First-principles data

DFT (LDA) run on MgHfZrO₅ (space group Amm2, no. 38) (remark: doubtful: it includes the strain energy of another functional's geometry) finished: ΔHf = -3.61 eV/atom